DFT results

With AM05, we obtain for monoclinic Ca1 Mg8 Pt4 Sr2 Y1 (Cm) an electronic DOS in a window of about ±0.4 eV centered on the Fermi energy of 0.547 states/eV per atom.
Calculations on vanadium replacing molybdenum in tetragonal Al4 Cu1 Mo1 (P4/mmm) (site fraction 1/4) with HSE06 hybrid DFT yield an electronic DOS in a window of about ±0.4 eV centered on the Fermi energy of 0.393 states/eV per atom, a spin polarization around the Fermi energy of 5.81 % and a maximum local spin moment of 2.633 μ_B.
Calculations on neutral antisite aluminum on the yttrium sublattice in hexagonal Al1 Pd2 Y1 (P6₃/mmc) (supercell size: 32 atoms) with LAK yield an electronic DOS in a window of about ±0.4 eV centered on the Fermi energy of 0.492 states/eV per atom.
With HSE12s, we obtain for trigonal Pt5 S5 Se3 Te2 (P3m1) an electronic DOS in a window of about ±0.4 eV centered on the Fermi energy of 0.187 states/eV per atom.
Calculations on orthorhombic Ag1 In3 Ni2 (Cmmm) with r2SCAN meta-GGA yield an electronic DOS in a window of about ±0.4 eV centered on the Fermi energy of 0.441 states/eV per atom.
Calculations on cubic Be3 Cu1 S4 (P4̄3m) with GAM yield an electronic DOS in a window of about ±0.4 eV centered on the Fermi energy of 0.569 states/eV per atom, a Hill-averaged shear modulus GH of 27.51 GPa, an E_Hill of 74.15 GPa, a frequency of the highest optical mode at Γ in the computed cell of 532.3 cm^-1, a ΔE_mix vs. F4̄3m BeS and F4̄3m CuS of 75.02 meV/atom and a VRH Poisson's ratio of 0.348.
Calculations on neutral antisite gold on the zinc sublattice (5-fold site) in tetragonal Au4 Ba2 Ga1 Zn3 (P4̄m2) (supercell size: 30 atoms) with r2SCAN meta-GGA yield an electronic DOS in a window of about ±0.4 eV centered on the Fermi energy of 0.422 states/eV per atom.
Calculations on a neutral La vacancy (site 4 of 5) in La14YAl (P4/mmm) (32-atom cell) with DFT (PBEsol) yield an electronic DOS in a window of about ±0.4 eV centered on the Fermi energy of 1.459 states/eV per atom.
Calculations on gold replacing hafnium in orthorhombic Hf1 Si1 W1 (Pnma) (site fraction 1/8) with DFT (PBEsol) yield an electronic DOS in a window of about ±0.4 eV centered on the Fermi energy of 0.366 states/eV per atom.
With HSEsol, we obtain for niobium replacing tungsten (site 3 of 4) in orthorhombic Mo1 Si4 Ti1 W2 (Pmm2) (site fraction 1/8) an electronic DOS in a window of about ±0.4 eV centered on the Fermi energy of 0.331 states/eV per atom.
Calculations on neutral antisite tungsten on the platinum sublattice (site 2 of 5) in tetragonal Pd1 Pt14 W1 (P4/mmm) (supercell size: 32 atoms) with DFT (PBEsol) yield an electronic DOS in a window of about ±0.4 eV centered on the Fermi energy of 1.122 states/eV per atom.
With rVV10, we obtain for orthorhombic Nb1 S3 Te1 W1 (Pmm2) an electronic DOS in a window of about ±0.4 eV centered on the Fermi energy of 0.512 states/eV per atom, a Hill-averaged shear modulus GH of 26.22 GPa, an E_Hill of 66.27 GPa and a VRH Poisson's ratio of 0.264.